1. gaseous Mo(MeCp)(CO)2⁺, triplet, cation of: dicarbonyl(methylcyclopentadienyl)molybdenum: ωB97X-D3(BJ) (remark: a ground state's spin is unsure) shortest distance from the central molybdenum atom to a ligand carbon atom 2.058 angstrom, maximum Mo–C distance (central atom to ligand) 2.331 angstrom, C–Mo–C interatomic angle 91 degrees, C-Mo-MeCp angle 116 degrees
2. gaseous Mo(PhMe)2: PBE0-D3(BJ) shortest Mo-C distance from centre to ligand 2.262 angstrom, longest Mo-C bond length from the central atom to a ligand 2.276 angstrom, q(Mo) from IAO population analysis, central atom 0.37 e, atoms-in-molecules (AIM) charge of the central Mo 0.95 e
3. gaseous Mo(MeCp)2, name: bis(methylcyclopentadienyl)molybdenum: ωB97X-D3(BJ) shortest distance from the central molybdenum atom to a ligand carbon atom 2.244 angstrom, maximum Mo–C distance (central atom to ligand) 2.341 angstrom, MeCp-Mo-MeCp angle 179 degrees
4. gaseous Mo(EtCp)(CO)2, name: dicarbonyl(ethylcyclopentadienyl)molybdenum: ωB97X-D3(BJ) shortest distance from the central molybdenum atom to a ligand carbon atom 1.964 angstrom, maximum Mo–C distance (central atom to ligand) 2.361 angstrom, C–Mo–C interatomic angle 81 degrees, smallest C-Mo-EtCp angle 121 degrees, largest C-Mo-EtCp angle 122 degrees
5. gaseous MoCpH2, name: (cyclopentadienyl)dihydridomolybdenum: ωB97X-D3(BJ) shortest distance from the central molybdenum atom to a ligand carbon atom 2.271 angstrom, maximum Mo–C distance (central atom to ligand) 2.388 angstrom, Mo–H distance (center to ligand) 1.746 angstrom, ∠Cp–Mo–H 128 degrees, H–Mo–H interatomic angle 95 degrees
6. gaseous MoCp2Cl2⁻, doublet, in loosely held pieces, anion of: dichlorobis(cyclopentadienyl)molybdenum: ωB97X-D3(BJ) distance between the closest pair of molybdenum and carbon atoms 2.261 angstrom, distance between the closest pair of molybdenum and chlorine atoms 2.440 angstrom